1. SiH(SiH3)2–Br species in the aqueous phase, before reaction begins at the bond denoted by the dash: B3LYP-D4/C-PCM d(Si–Br) for the bond to the leaving group 2.293 Å
2. gaseous SiBr3⁻, singlet, anion of: tribromosilyl radical: ωB97X-D3(BJ) distance from the silicon centre to a ligand bromine atom 2.357 Å, bromine–silicon–bromine angle 97 °
3. first transition state in the aqueous cleavage of the Si-Br bond of Si(SiH3)3-Br (a cluster model of silicon after a halogen's etch) by HF, 1 further explicit water, etchant at 1 mol/L, associative path; at this point: Si-F forms and H transfer: B3LYP-D4/C-PCM d(Si–Br) for the bond to the leaving group 2.511 Å, magnitude of the imaginary frequency ν‡ 239 cm⁻¹, silicon–fluorine separation along the forming bond 2.116 Å, entering group–reaction centre–leaving group angle 179 °
4. abstraction reaction BBr3 + SiH3 → BBr2 + SiH3Br in the gas phase: ωB97X-D3(BJ) r_Si–Br (new bond in product 2) 2.21 Å, Mayer bond order of the new Si-Br bond in the second product 1.13, partial atomic charge of silicon in the second product (Hirshfeld method) 0.31 e
5. intermediate in the aqueous cleavage of the Si-Br bond of Si(SiH3)3-Br (a cluster model of silicon after a halogen's etch) by H3PO4, 3 further explicit waters, etchant at 1 mol/L, associative path; at this point: adduct: B3LYP-D4/C-PCM d(Si–Br) for the bond to the leaving group 2.955 Å, silicon–oxygen distance in the new bond 1.788 Å, angle between the newly bound group and the leaving group at the reaction center 179 °
6. gas-phase ligand-exchange reaction SiBr4 + AlH(CH3)2 → SiHBr3 + Al(CH3)2Br: ωB97X-D3(BJ) internuclear separation of the reacting Si–Br bond in the first reactant 2.18 Å, Mayer bond order of the first reactant's reacting silicon–bromine bond 1.26, Hirshfeld charge of Si in the first reactant 0.25 e, separation between the Al and H atoms of the second reactant's reacting bond 1.59 Å, Al-H Mayer BO (reacting bond, reactant 2) 0.94, Hirshfeld charge of the aluminum atom in the second reactant 0.55 e
7. the gas-phase insertion SiBr4 + SiCl2 → SiBr3SiBrCl2: ωB97X-D3(BJ) r_Si–Br (broken bond, product geometry) 3.65 Å, Mayer bond order (MBO) of the cleaved Si–Br bond in the product 0.03, Si-Si distance (new bond in the product) 2.30 Å, Si-Si Mayer bond order (new bond in the product) 0.91, length of the newly formed Si–Br bond in the product 2.19 Å, Si-Br Mayer BO (bond formed, product) 1.23
8. the transition state of the gas-phase silylation SiBr4 + SiH4 → SiH3SiBr3 + HBr, singlet path: ωB97X-D3(BJ) distance between the Si and Br atoms of the bond being broken 2.74 Å, Mayer bond order of the scissile silicon–bromine bond 0.53, distance between the H and Si atoms of the bond being broken 1.74 Å, Mayer bond order of the scissile hydrogen–silicon bond 0.32, silicon–silicon separation in the developing bond 2.60 Å, Mayer bond order of the forming Si-Si bond 0.51
9. product complex for the gas-phase ligand-exchange reaction MoO2Br2 + Si2H6 → MoH(O)2Br + SiH3SiH2Br, S = 0: ωB97X-D3(BJ) Si-Br bond distance (bond that forms during the reaction) 2.26 Å, Mayer bond order of the new Si–Br bond made by the reaction 0.97
10. intermediate in the aqueous cleavage of the Si-Br bond of Si(SiH3)3-Br (a cluster model of silicon after a halogen's etch) by HO2⁻ (keeping its O-O bond), 3 further explicit waters, etchant at 1 mol/L, associative path; at this point: adduct: B3LYP-D4/C-PCM d(Si–Br) for the bond to the leaving group 2.811 Å, silicon–oxygen distance in the new bond 1.860 Å, angle between the newly bound group and the leaving group at the reaction center 178 °
11. second transition state in the aqueous cleavage of the Si-Br bond of Si(SiH3)3-Br (a cluster model of silicon after a halogen's etch) by water (helped by HF), 3 further explicit waters, etchant at 1 mol/L, associative path; at this point: Si-Br breaks and 2 H transfers: B3LYP-D4/C-PCM d(Si–Br) for the bond to the leaving group 3.010 Å, magnitude of the imaginary frequency ν‡ 470 cm⁻¹
12. second transition state in the aqueous cleavage of the Si-Br bond of Si(SiH3)3-Br (a cluster model of silicon after a halogen's etch) by HF, 2 further explicit waters, etchant at 1 mol/L, associative path; at this point: Si-Br breaks and H transfer: B3LYP-D4/C-PCM d(Si–Br) for the bond to the leaving group 3.387 Å, magnitude of the imaginary frequency ν‡ 68 cm⁻¹
13. gaseous SiBrI2⁻, singlet, anion of: bromodiiodosilyl radical: ωB97X-D3(BJ) Si-Br internuclear distance 2.345 Å, distance from the silicon centre to a ligand iodine atom 2.571 Å, θ(Br–Si–I) 98 °, iodine–silicon–iodine angle 98 °
14. intermediate in the aqueous cleavage of the Si-Br bond of Si(SiH3)3-Br (a cluster model of silicon after a halogen's etch) by HF, 3 further explicit waters, etchant at 1 mol/L, associative path; at this point: adduct: B3LYP-D4/C-PCM d(Si–Br) for the bond to the leaving group 2.884 Å, silicon–fluorine distance in the new bond 1.744 Å, angle between the newly bound group and the leaving group at the reaction center 179 °
15. transition structure for the gas-phase insertion reaction between SiBr4 and SiH2 to give SiH2BrSiBr3, singlet pathway: ωB97X-D3(BJ) distance between the Si and Br atoms of the bond being broken 2.26 Å, Mayer bond order of the scissile silicon–bromine bond 0.99, silicon–silicon separation in the developing bond 2.89 Å, Mayer bond order of the forming Si-Si bond 0.33, interatomic distance R(Si-Br) of the incipient bond 2.57 Å, Si–Br Mayer bond order (forming bond) 0.51
16. protonolysis reaction SiBr4(g) + CH3OH(g) → SiBr3OCH3(g) + HBr(g): ωB97X-D3(BJ) internuclear separation of the reacting Si–Br bond in the first reactant 2.18 Å, Mayer bond order of the first reactant's reacting silicon–bromine bond 1.26, Hirshfeld charge of Si in the first reactant 0.25 e, separation between the H and O atoms of the second reactant's reacting bond 0.96 Å, H-O Mayer BO (reacting bond, reactant 2) 0.98